{"compound": "amorphous Ga2O3", "system": "Ga atom (neighbours O at 1.86, 1.86 and 1.87 Å; H at 1.56 Å; nearest metal Ga at 2.96 Å; 1.56 Å from the defect) at an O vacancy holding one H (charge +1; as H on metal; the missing O was bonded to 3 Ga; nearest metals Ga at 1.9 Å, Ga at 2.2 Å, Ga at 2.2 Å, Ga at 3.2 Å and Ga at 3.4 Å)", "method": "r²SCAN", "remark": "such values missed their lab check; a learned potential made the glass", "⁷¹Ga quadrupole coupling constant (C_Q) [MHz]": 33.1, "η (EFG)": 0.55}
{"compound": "Hf on Al's site in a stack of amorphous Al2O3 between Mo(110) electrodes with 6.2 more O per nm²", "system": "2.3 Å from the electrode's outer plane at interface 1, at a site bonded to 5 O, 8.9×10¹³ per cm²", "method": "LAK", "remark": "one site in one model", "ΔN_Bader of the electrode due to the defect (positive for electrons gained)": 0.46, "net Bader charge of the Hf atom [e]": 2.62}
{"compound": "a single Ti adatom on Rh(110)", "method": "transition-state theory on r²SCAN+rVV10 with PBEsol's prefactor", "remark": "this method missed its lab check on barriers; the adatom is metastable, as it's lower once it enters or rearranges the surface; the slab's magnetism may be an artefact; only a scale, as the barrier is under 3 kT", "hop frequency per pathway in the easiest direction at 25 °C [s⁻¹]": 1.7e+11, "hop frequency per pathway in the easiest direction at 100 °C [s⁻¹]": 2.7e+11, "hop frequency per pathway in the easiest direction at 250 °C [s⁻¹]": 4.4e+11, "hop frequency per pathway in the easiest direction at 400 °C [s⁻¹]": 5.9e+11}
{"compound": "AlRh", "space_group": "#221", "system": "nickel atoms randomly occupying rhodium lattice sites, concentration 6% on the rhodium sublattice, 2.8 per 100 sites overall", "method": "GGA-PBEsol", "typical Ni–Ni NN distance [Å]": 4.33, "typical separation of Ni from its nearest Rh neighbour [Å]": 2.95, "typical separation of Ni from its nearest Al neighbour [Å]": 2.53, "typical Rh–Rh NN distance [Å]": 2.96, "typical separation of Rh from its nearest Al neighbour [Å]": 2.57, "typical Al–Al NN distance [Å]": 2.96}
{"compound": "B-Nb2O5", "space_group": "C2/c", "system": "Br on O's site, on the 4e site with 2 Nb neighbours at a mean 1.93 Å, with the pure elements as reservoirs", "method": "rev-vdW-DF2 with HSE06 band edges", "remark": "not checked against measurements", "formation energy ΔEf with the Fermi level at the center of the bandgap [eV]": 2.82, "thermodynamically stable charge state at EF = E_VBM + Eg/2 [e]": 1}
{"compound": "interstitial O2 molecule in a-InZnO with In:Zn = 1:2", "system": "at a site beside a void where it rests at charge 0 as a triplet O2 molecule, with O bonded to Zn at 2.25 Å, Zn at 2.41 Å, and O bonded to no metal", "method": "r²SCAN", "remark": "a learned potential made the glass; not checked against measurements, and a related check on crystals missed; one site in one model; includes a lasting rearrangement of the glass", "(-1/-2) thermodynamic transition level below the conduction band edge [eV]": 0.23}
{"compound": "rutile SnO2", "space_group": "P42/mnm", "system": "Sc on Sn's site, charge 0, spin 1/2, about Cs symmetry, nucleus: Sn with 6 O at 2.01 to 2.18 Å, 2.18 Å from the atom with the most spin", "method": "PBEsol on HSE06 geometries", "remark": "the isotropic part lacks core polarization", "¹¹⁹Sn isotropic hyperfine parameter [MHz]": 132, "axial component b of the tin-119 hyperfine tensor (A∥ = A_iso + 2b) [MHz]": 3.19}
{"compound": "amorphous GeSe2", "system": "reaction Ge-Se + H2S → Ge-SH + H-Se of one molecule with one Ge-Se bond, at one 2.36 Å bond picked as typical, with the attacked Ge bonded to 4 Se, and the leaving Se to 2 Ge at an angle of 102° to the bond", "method": "PBE0-D3(BJ) on r²SCAN+rVV10 geometries", "remark": "a learned potential made the glass", "calculated supercell bandgap at the Γ point prior to insertion of the molecule [eV]": 2.59, "calculated HOMO–LUMO gap of the reactant-complex cell at Γ [eV]": 2.44, "calculated transition-state band gap at Γ [eV]": 2.57, "calculated Γ-point band gap of the product supercell [eV]": 2.63}
{"compound": "TaSi2", "space_group": "#180", "system": "isolated [0001] wire in vacuum, 0.47 nm in diameter,, 8 atoms/cell, cell formula Ta3Si5", "method": "RPBE on rescaled r²SCAN geometries", "N(EF) [states/(eV atom)]": 0.745}
{"compound": "α-cristobalite SiO2(101) with 4.9 single silanols per nm²", "system": "band of the O-H stretch of weakly hydrogen-bonded OH bonded to Si (4 modes per cell) at the reacting site after the step O-H* + MoOCl4 → O-MoOCl3* + HCl, 1.6 nm² cell", "method": "r²SCAN+rVV10", "remark": "not checked against measurements; the product may have lower forms", "surface-normal component of the infrared intensity per cell [km/mol]": 130}
{"compound": "the aqueous cleavage of the Si-H bond of SiH(SiH3)2-H (a cluster model of silicon) by HF2⁻", "system": "1 further explicit water, etchant at 1 mol/L, associative path", "method": "PBE0-D3(BJ)/SMD//B3LYP-D4", "remark": "this method missed its lab check; rough, as its top isn't a saddle; with so few waters the barrier may be far off", "log10 k (Eyring, per bond, k in s⁻¹, 25 °C, 1 M etchant)": -1.8}
{"compound": "gaseous WFCl3", "system": "name: trichlorofluorotungsten", "method": "G0W0@ωB97X-D3(BJ)//ωB97X-D3(BJ)", "remark": "not checked against measurements", "IE of occupied level 1, numbered from the top with degenerate levels merged [eV]": 8.6, "IE of occupied level 2, numbered from the top with degenerate levels merged [eV]": 11.9, "IE of occupied level 3, numbered from the top with degenerate levels merged [eV]": 12.3, "IE of occupied level 4, numbered from the top with degenerate levels merged [eV]": 12.6, "IE of occupied level 5, numbered from the top with degenerate levels merged [eV]": 13.1, "IE of occupied level 6, numbered from the top with degenerate levels merged [eV]": 13.8}
{"compound": "amorphous phase of In-Ga-Zn-O with 5:1:6 cation stoichiometry", "system": "O atom (neighbours Zn at 2.01 Å (which has 4 O), In at 2.09 Å (4 O), In at 2.24 Å (5 O), In at 2.30 Å (6 O); 2.6 Å from the defect) at an O vacancy holding one H (charge +1; as H on metal; the missing O was bonded to 3 In and 1 Zn; nearest metals Zn at 2.0 Å, In at 2.3 Å, In at 2.4 Å, In at 2.8 Å and In at 2.8 Å)", "method": "LAK ΔSCF on r²SCAN geometries", "remark": "not checked against measurements; a learned potential made the glass; without the cell's charged background, about 0.2 eV higher per unit of positive charge", "core-electron binding energy shift ΔCEBE of O 1s from the O mean in the defect-free film [eV]": 0.56}
{"compound": "GaAs", "system": "complex formed by silicon replacing arsenic and a gallium antisite on the arsenic site, charge +1, spin 1, about Cs symmetry, nucleus: Ga with 3 Ga at 2.55 to 2.59 Å, part of the defect and with the most spin", "method": "HSE", "remark": "the ground state is unsure; the isotropic part lacks core polarization", "⁶⁹Ga A-tensor eigenvalue of least magnitude [MHz]": -101, "⁶⁹Ga A-tensor eigenvalue of intermediate magnitude [MHz]": -114, "largest-magnitude principal value of the ⁶⁹Ga hyperfine tensor [MHz]": -232}
{"compound": "4H-SiC", "space_group": "#186", "system": "complex formed by scandium replacing silicon and beryllium replacing silicon, 4H polytype, charge 0, spin 1/2, on the quasi-cubic site of Si and the quasi-cubic site of Si, about C1 symmetry, nucleus: Be with 4 C at 1.76 to 1.91 Å, part of the defect, 1.91 Å from the atom with the most spin", "method": "DD-PBE0 on HSE06 geometries", "isotropic ⁹Be HFCC a_iso [MHz]": -0.48, "dipolar hyperfine coupling constant T of ⁹Be (A∥ = a_iso + 2T) [MHz]": -1.68, "Voronoi spin population of the atom [electrons]": 0.113}
{"compound": "Mg and Zr co-doped wurtzite GaN (8.33% and 8.33% of cation sites, respectively)", "system": "(0001)-oriented film at -2% epitaxial strain, biaxial, one Ga40Mg4Zr4N48 special quasirandom structure, uniform switching through the hexagonal layered (h-BN-type) phase", "method": "r²SCAN+rVV10", "mean anion displacement relative to the cations [Å]": 1.322, "effective charge of an anion over its travel [e]": -2.92}
{"compound": "amorphous phase of In-Ga-Zn-O with 1:2:1 cation stoichiometry", "system": "O atom (bonded to 1 Ga and 2 Zn; 3.28 Å from the defect) at an O vacancy holding one H (charge +1; as H on metal; the missing O was bonded to 1 In and 2 Ga; nearest metals Ga at 1.7 Å, In at 2.7 Å, Ga at 2.9 Å, Ga at 3.0 Å and Zn at 3.1 Å)", "method": "r²SCAN", "remark": "not checked against measurements; a learned potential made the glass; without the cell's charged background, about 0.2 eV higher per unit of positive charge; with the core hole its sign may differ", "initial-state O 1s binding energy relative to the average for oxygen in the defect-free film [eV]": -0.17, "initial-state O 1s core-level shift (CLS) from the same atom's binding energy in the pristine structure [eV]": 0.28}
{"compound": "HfSiO4", "space_group": "#141", "system": "complex formed by an oxygen vacancy defect and lanthanum replacing hafnium, charge -2, spin 1/2, about Cs symmetry, nucleus: O with 1 Si at 1.72 Å and 2 Hf at 2.07 to 2.19 Å, 4.34 Å from the atom with the most spin, mean of 2 alike", "method": "DD-PBE0 on HSE06 geometries", "¹⁷O A_iso [MHz]": -23.5, "anisotropic part b of the ¹⁷O hyperfine interaction (A∥ = a_iso + 2b) [MHz]": -2.47, "electric quadrupole interaction constant eQV_zz/h of O-17 [MHz]": 2.51, "Voronoi spin population of the atom [electrons]": 0.019}
{"compound": "(0001) surface of β-Si3N4 bearing 6.0 NH2 and 6.0 NH per square nanometer", "system": "band of the antisymmetric C-H stretch of CH3 bonded to C (2 modes per cell) at the reacting site after the step N-H* + Ru(EtCp)(dmpd) → N-Ru(EtCp)* + Hdmpd (dmpd = 2,4-dimethylpentadienyl), supercell cross-section 1.5 nm²", "method": "rev-vdW-DF2", "remark": "such values missed their lab check in r2SCAN+rVV10; the product may have lower forms", "harmonic freq. (intensity-weighted avg.) [1/cm]": 3001}
{"compound": "chlorine-terminated Ge(111) surface", "system": "reaction GeCl2(g) + Cl* → GeCl3* (insertion in a surface bond) at a surface Ge atom, periodic surface cell, 1.25 nm²", "method": "HSE06-D3(BJ)//r²SCAN+rVV10", "remark": "not checked against measurements", "pre-reaction adsorption energy, negative when bound [eV]": -0.40, "product energy referenced to the separated reactants [eV]": -0.38}
{"compound": "CH3N(CH)CH2 adsorbed on Al-terminated Ni2Al3(10-11)", "method": "rev-vdW-DF2", "closest C(ads)–Al(surf) contact [Å]": 1.96, "closest N(ads)–Al(surf) contact [Å]": 2.08, "length of the longest C-N bond within the adsorbed species [Å]": 1.50}
{"compound": "TiSi", "space_group": "Pnma", "system": "Mg on Ti's site, rich limits set by the pure elements or spontaneous vacancies, ignoring other compounds", "method": "optB86b-vdW on r²SCAN geometries", "remark": "not checked against measurements", "solution energy of Mg under Ti-rich conditions, relative to bulk Mg [eV]": 2.31, "solution energy of Mg under Si-rich conditions, relative to bulk Mg [eV]": 0.77}
{"compound": "amorphous In-Ga-Zn oxide (In:Ga:Zn = 2:1:1)", "system": "O atom (bonded to 2 In, 1 Ga and 1 Zn; 2.86 Å from the defect) at interstitial H (charge +1; as a hydroxyl; nearest metals Ga at 2.3 Å, In at 2.6 Å, In at 2.8 Å, Ga at 3.1 Å and In at 3.2 Å)", "method": "HSE06 on r²SCAN geometries", "remark": "such values missed their lab check; a learned potential made the glass; includes a lasting rearrangement of the glass", "C_Q (e²qQ/h) of ¹⁷O [MHz]": 2.80}
{"compound": "Al_Si close to the SiO2–Si3N4 interface", "system": "z = 1.1 Å into a-SiO2 (z = 0 at interface 2), bonding neighbors: 1 N, 3 O", "method": "HISS", "remark": "one site in one model; shallow levels aren't counted", "equilibrium charge state for EF = E_VBM of a-Si3N4 [e]": 0.00, "charge state of lowest formation energy at the conduction band minimum of amorphous Si3N4 [e]": -1}
{"compound": "180° DW on (21-30) in wurtzite-type AgI", "system": "at +3% biaxial strain transverse to the polar axis, IDB* domain wall, kink-to-kink distance 2½ cells, step carried by the kinks already present", "method": "r²SCAN+rVV10", "remark": "not checked against measurements; the functionals may have ended in unlike forms of the wall", "domain wall energy per unit area [mJ/m²]": 15.3}
{"compound": "gas-phase dissociative ionization e⁻ + HNMe2 → NMe2⁺ (rearranged) + H + 2 e⁻", "system": "parent molecule: dimethylamine", "method": "PBE0-D3(BJ)//ωB97X-D3(BJ)", "thermodynamic threshold energy at 0 K [eV]": 9.66}
{"compound": "rhombohedral perovskite AlLaO3", "system": "erbium replacing aluminum", "method": "DD-RSH-CAM", "nearest-neighbor Er-O distance (charge state +1) [Å]": 2.11, "Er off-site displacement, q = +1 [Å]": 0.05, "nearest-neighbor Er-O distance (charge state 0) [Å]": 2.11, "Er off-site displacement, q = 0 [Å]": 0.00}
{"compound": "the reaction Al(CH3)3* → Al(CH3)2* + CH3* on Al-terminated Al3Ti(110) precovered with 8.6 Br per nm²", "system": "1.4 nm² cell", "method": "rev-vdW-DF2", "remark": "the layer has a lower arrangement that the search missed; the surface itself rearranges; counts from the reactant's rearranged layer; the top may be too high, as its layer is in a higher form than the reactant's; may include a further rebuilding of the surface", "stretched Al-C bond length in the TS geometry (bond breaking) [Å]": 3.14, "rigid-slab imaginary frequency at the first-order saddle point, given as a positive number [1/cm]": 41, "q_Bader(ads) at the TS [e]": 0.09, "ZPVE correction to the forward barrier height [eV]": 0.05}
{"compound": "gas-phase dissociative ionization e⁻ + Fe(chd)(CO)3 → Fe(chd)(CO)2 + CO⁺ + 2 e⁻", "system": "chd: 1,3-cyclohexadiene", "method": "r²SCAN-D4//ωB97X-D3(BJ)", "remark": "not checked against measurements; the double hybrid and the other functionals disagree; a ground state's spin is unsure", "thermodynamic threshold energy at 0 K [eV]": 16.05}
{"compound": "fluorinated α-phase Al2O3(0001) with 10.2 F per square nanometre", "system": "reaction Al* + 3 F* + 2 NMe3(g) → Al vacancy + AlF3(NMe3)2(g) at a top Al atom (originally bonded to 3 F and 3 O), with surface reconstruction, 1.37 nm² surface cell", "method": "HSE06-D3(BJ)//r²SCAN+rVV10", "remark": "not checked against measurements; the surface has many rebuilt forms, and lower ones may exist", "ΔE_overall per atom removed [eV]": 1.63}
{"compound": "fluorinated (001)-oriented m-HfO2 slab with 7.6 bridge-bonded F atoms per nm²", "system": "C atom (in C2H5O; bonded to 2 H, O and C) of reacted Si(OEt)4 (split into C6H15O3Si (on Hf and O) and C2H5O (on Hf)), surface coverage 0.95 nm⁻²", "method": "HSE06 ΔSCF on r²SCAN+rVV10 geometries", "remark": "not checked against measurements; one of several forms of this termination; the surface is metastable, as it has a lower form; other products may be lower", "C 1s BE shift vs. the C bonded to C, O and 2 H in tetraethoxysilane vapour [eV]": -0.51}
{"compound": "Si2H6* → SiH3SiH2* + H* on a NiSi(111) slab (Ni/Si-terminated) with a preadsorbed EtCp coverage of 1.9 nm⁻²", "system": "cell cross-section 1.54 nm^2", "method": "optB88-vdW//rev-vdW-DF2", "remark": "the same calculation in rev-vdW-DF2 missed its lab check on clean surfaces' barriers; any barrier to entering the layer is left out", "ETS relative to the gas-phase reactant [eV]": -0.35}